First-principles data

TASK predicts that gadolinium zirconium oxide (Gd2ZrO5) [Cmcm] has a largest atomic spin magnetic moment of 6.741 Bohr magnetons.
vdW-DF-cx gives strontium magnesium germanide (SrMg4Ge3) [P4/mmm] an average DOS within approximately ±0.4 eV of the Fermi level of 0.173 states/eV per atom.
PBEsol gives CuAg3TiTe4 [I222] a photon energy at which the absorption coefficient reaches 10 μm⁻¹ of 1.437 eV, a reflectivity at 589 nm of 43.23 %, an index of refraction n for 589 nm light of 3.330, an extinction coefficient κ (λ = 589 nm) of 2.171, an index of refraction n for 193 nm light of 1.746 and an extinction coefficient κ (λ = 193 nm) of 2.055.
PBEsol predicts that TaNb2WC3 [R3m] has an average DOS within approximately ±0.4 eV of the Fermi level of 0.433 states/eV per atom.
PBEsol predicts that intermetallic Pu2Pt [Pnma] has a bulk modulus K of 80 GPa.
HSE06 gives potassium mercury arsenide (KHg4As3) [P4/mmm] an average DOS within approximately ±0.4 eV of the Fermi level of 0.247 states/eV per atom.
r2SCAN gives lead tin selenide (PbSn3Se4) [Cmmm] a bulk modulus K of 52 GPa.
SCAN gives a neutral Li vacancy (11-fold site) in hexagonal Li3Sb [P63/mmc] (under +2.4% of biaxial strain in the (0001) plane, 24-atom cell, Sb-rich) (remark: doubtful: it includes the strain energy of another functional's geometry) an E_form of 0.88 eV.
r2SCAN predicts that Ga-site Ge in intermetallic TiNbMoGa [P4mm] (1/8 substitution) has an average DOS within approximately ±0.4 eV of the Fermi level of 0.486 states/eV per atom.
PBEsol predicts that Er substituting for Y in Y2NiAs2 [P63/mmc] (1 in 12) has a unit-cell parameter a of 4.047 Å, a c of 14.11 Å, an average distance from the dopant site to its 9 nearest neighbors of 2.951 Å and a lattice volume change on a per-atom basis of 0.033 %.
r2SCAN predicts that Co3GaAl2In [C2/m] has a cell volume per atom of 13.8 Å³ per atom.
LDA gives CrAs2 [Pnn2] a largest atomic spin magnetic moment of 2.090 Bohr magnetons.
PBEsol gives intermetallic Cu2Co2Al7 [C2/m] a cell volume per atom of 13.3 Å³ per atom.
r2SCAN predicts that Ge substituting for Sn in Sc4Au3Sn [R-3m] (1 in 4) has an average DOS within approximately ±0.4 eV of the Fermi level of 0.672 states/eV per atom.
SCAN+rVV10 gives a (110)-oriented surface of potassium tantalum nitride (KTaN2) [I-42d] (thickness t = 4.1 Å) an electron affinity (EA) of 2.70 eV.
TM predicts that a (010)-oriented surface of tantalum vanadium oxide (Ta2VO6) [C2/m] (thickness t = 3.7 Å) has an IP of 3.65 eV.
optPBE-vdW predicts that intermetallic Sr3Au2Sn2 [C2/m] (remark: doubtful: it includes the strain energy of another functional's geometry) has an E_f of -0.75 eV atom⁻¹.
r2SCAN gives a (100)-oriented surface of lanthanum silver oxide (LaAgO) [P4/nmm] (thickness t = 12.0 Å) an IP of 2.22 eV.
mBEEF gives a (100)-oriented surface of lanthanum nickel arsenide (LaNiAs2) [P4/nmm] (thickness t = 4.0 Å) (remark: doubtful: it includes the strain energy of another functional's geometry) a γ_surf of 0.71 J/m².
sX-LDA gives the (11-20) surface of NaCd4P3 [R-3m] (6.5 Å film) an electron affinity (EA) of 4.75 eV.
HISS gives Pt-site Co in intermetallic RuPt2Al4 [R-3m] (1/8 substitution) an average DOS within approximately ±0.4 eV of the Fermi level of 0.271 states/eV per atom.
optB88-vdW predicts that the (11-20) surface of Ta2Nb2CN3 [P-3m1] (4.6 Å film) has an average DOS within approximately ±0.2 eV of the Fermi level of 0.510 states/eV per atom.
HSE06 predicts that lanthanum scandium aluminum oxide (La2ScAlO6) [R-3] has a ρ_calc of 6.162 g/cc, a mean distance to the closest neighbouring atom of 2.029 Å, a unit-cell parameter a of 5.569 Å, a c of 13.42 Å, an avg. distance from Al to its 6 NNs of 1.914 Å and an avg. distance from Sc to its 6 NNs of 2.076 Å.
PBEsol gives a (10-11)-oriented slab of intermetallic IrRh2In4 (thickness: approx. 8 Å, indexing: ordered cell) a work function of 4.15 eV.
r²SCAN+rVV10 predicts that a (100)-oriented surface of zirconium tantalum carbide (ZrTa2C) [Cmmm] (thickness t = 7.2 Å) has an average DOS within approximately ±0.2 eV of the Fermi level of 0.873 states/eV per atom.
mBEEF gives a neutral vacancy on the Y sublattice (next to 3 Al, 1 Ga and 7 Y) in intermetallic Y8GaAl2 [P-1] (33 atoms per supercell) an average DOS within approximately ±0.4 eV of the Fermi level of 0.957 states/eV per atom.
r2SCAN gives a (001)-oriented slab of intermetallic CaRhSn2 (~15 Å thick, outermost Sn replaced by Pb) a work function of 3.83 eV.
PET-OMAD-S (machine-learned potential) gives Ta-site Nb in tantalum vanadium silicide (TaV2Si6) [C222] (1/4 substitution) a ΔE_sub of -0.23 eV.
rev-vdW-DF2 predicts that SnSTe [P21/c] has an E_f of -0.21 eV atom⁻¹.
r2SCAN predicts that the intermetallic RhCo2Ni (11-20) surface [P3m1] (thickness t = 3.8 Å) has a work function of 4.47 eV.
MS1 gives As-site Bi in Pd7ZnAs2Te2 [I4/mmm] (1/4 substitution) an average DOS within approximately ±0.4 eV of the Fermi level of 0.420 states/eV per atom.
r2SCAN gives Au-site In (site 1 of 2) in intermetallic AuCuSn2 [P-1] (1/6 substitution) a ΔE_sub of 0.82 eV.